We ran BEEF-vdW on hexagonal In₆CuSb₂ (101̄0) in #189 (thickness t = 13.6 Å) and found that its density of electronic states g(E) within roughly 0.2 eV on either side of the Fermi level is 0.467 states/eV per atom.

We ran LDA on Pd7Al3 in C2/m and found that its density of electronic states g(E) within roughly 0.2 eV on either side of the Fermi level is 0.297 states/eV per atom.

When orthorhombic InTi₅ (100) in #65 (thickness t = 8.2 Å) is calculated with r2SCAN, the density of electronic states g(E) within roughly 0.2 eV on either side of the Fermi level is 1.403 states/eV per atom.

We ran PBEsol on orthorhombic Co₂Sc₇Se₂ (010) in #44 (thickness t = 20.7 Å) and found that its density of electronic states g(E) within roughly 0.2 eV on either side of the Fermi level is 0.925 states/eV per atom.

We ran r2SCAN on hexagonal Ir₂Cr in #189 and found that its density of electronic states g(E) within roughly 0.2 eV on either side of the Fermi level is 0.916 states/eV per atom.

When hexagonal SnAg₂La (101̄0) in #194 (thickness t = 12.4 Å) is calculated with r2SCAN, the density of electronic states g(E) within roughly 0.2 eV on either side of the Fermi level is 0.559 states/eV per atom.

When tetragonal Zn₂CuTa (110) in #99 (thickness t = 4.0 Å) is calculated with vdW-DF-cx, the density of electronic states g(E) within roughly 0.2 eV on either side of the Fermi level is 0.635 states/eV per atom.

When trigonal Nb₂HfC₃ (101̄0) in #164 (thickness t = 11.0 Å) is calculated with r2SCAN+SOC, the density of electronic states g(E) within roughly 0.2 eV on either side of the Fermi level is 0.256 states/eV per atom.

We ran r2SCAN on a thin film exposing the (010) face of In₂ZnPdPt₂Hf₃ (approximately 13 Å in thickness, {10-10}-oriented in the parent hexagonal frame, thallium in place of the outermost indium) and found that its density of electronic states g(E) within roughly 0.2 eV on either side of the Fermi level is 0.615 states/eV per atom.

We ran HSE06 on tetragonal AgCaSr in #107 and found that its density of electronic states g(E) within roughly 0.2 eV on either side of the Fermi level is 0.692 states/eV per atom and its avg. Fermi velocity vF is 5.675 10⁵ m/s.

We ran PBEsol on tetragonal AuCuLaGe₂ (100) in #119 (thickness t = 10.7 Å) and found that its density of electronic states g(E) within roughly 0.2 eV on either side of the Fermi level is 0.418 states/eV per atom.

When Ca2Rh2Sb in C2/c is calculated with optPBE-vdW, the density of electronic states g(E) within roughly 0.2 eV on either side of the Fermi level is 0.316 states/eV per atom.

When monoclinic Sc₃SiTe₂ (010) in #12 (thickness t = 18.0 Å) is calculated with PBEsol, the density of electronic states g(E) within roughly 0.2 eV on either side of the Fermi level is 0.446 states/eV per atom.

We ran PBEsol on tetragonal Rh₂BaB₂ (101) in #139 (thickness t = 11.0 Å) and found that its density of electronic states g(E) within roughly 0.2 eV on either side of the Fermi level is 0.460 states/eV per atom.

We ran PBEsol on tetragonal AlRh₂Nb in #123 and found that its density of electronic states g(E) within roughly 0.2 eV on either side of the Fermi level is 0.540 states/eV per atom, its avg. Fermi velocity vF is 5.739 10⁵ m/s, its modulus of rigidity (Hill average) is 113.8 GPa, its polycrystalline Young's modulus (Hill) is 292.9 GPa, its c11 is 395.2 GPa and its c12 is 119.5 GPa.

We ran HSE06 on hexagonal SnNiMn in #194 and found that its density of electronic states g(E) within roughly 0.2 eV on either side of the Fermi level is 0.273 states/eV per atom, its spin polarization near EF is -4.40 % and its max. atomic spin moment ms is 4.238 Bohr magnetons.